Calculated properties

* Ca2AgInSe4 [I-42m]: PBEsol Hill shear modulus 4.34 GPa, modulus of elasticity (Hill average) 12.58 GPa, stiffness matrix element C11 45.07 GPa, stiffness matrix element C12 41.48 GPa, stiffness matrix element C13 38.57 GPa, stiffness matrix element C33 48.69 GPa
* CdSbO2Cl [P2_1/m], (110) surface plane, 9.9 Å thick film: HSE06 computed electronic band gap 3.5 eV
* Pt3CuAl6 [P3m1], (11-20) surface plane, 4.2 Å thick film: HSE06 (remark: doubtful: it includes the strain energy of another functional's geometry) γ_surf 1.5 J/m^2
* W4Rh5Zn [P4/mmm], (110) surface plane, 5.8 Å thick film: r2SCAN mean nearest-neighbor separation 2.638 angstrom, distance between the top and bottom atomic planes of the slab 4.219 angstrom, minimum atomic pair distance r_min 2.569 angstrom
* B-ditantalum pentoxide [C2/c], Se_{Ta} defect, 1 of 12 replaced: r²SCAN+D3(BJ) total magnetization of the cell 1 μB, largest on-site spin moment 0.166 μB
* SrPbCdO2Cl2 [Cm]: HSE06 computed maximum bandgap in the neighbourhood of the Fermi energy 3.990 eV, computed E_LUMO − E_HOMO 3.990 eV
* CoPdNi3 [R3m]: EAM (force field) bulk modulus B 162 GPa
* PbAlO3 [Pm-3m]: PBEsol bulk modulus B 156 GPa
* Co2PtPdSi2 [P-4m2]: OFR2 DOS near EF (about ±0.4 eV) 0.618 states/eV per atom
* InAlBP3 [Imm2], (010) surface plane, 5.5 Å thick film: PBEsol γ_surf 0.9 J/m^2
* HfZr3CN3 [P4mm], (110) surface, 11.4 Å film: HISS (remark: doubtful: it includes the strain energy of another functional's geometry) γ_surf 1.7 J/m^2
* WIrRh, (010)-cut slab, ~9 Å thick, indexed on the ordered crystal's axes: r2SCAN DOS near EF (about ±0.2 eV) 1.044 states/eV per atom
* Hf3Ti5Si8 [Pm], Al_{Si} defect (site 7 of 8), with 12.5% aluminum: r2SCAN lattice parameter a 6.704 angstrom, cell parameter along the b axis 3.690 angstrom, c 10.25 angstrom, average distance from the impurity site to the 9 nearest atoms 2.673 angstrom, relative change in volume per atom 1.645 %
* BaRhIrSn2 [I-4m2], K_{Ba} defect, 1 of 5 replaced: r²SCAN+D3(BJ)-ATM DOS near EF (about ±0.4 eV) 0.360 states/eV per atom
* IrAl3 [P63/mmc], Pd substituting for Ir, 5.56% Pd: r2SCAN lattice parameter a 4.273 angstrom, c 7.745 angstrom, average distance from the impurity site to the 11 nearest atoms 2.685 angstrom, relative change in volume per atom 0.127 %
* Ba4MnTaO8 [Cmmm], H_{i}⁰ defect, 28 atoms per supercell: r2SCAN total magnetization of the cell 9 μB, largest on-site spin moment 4.414 μB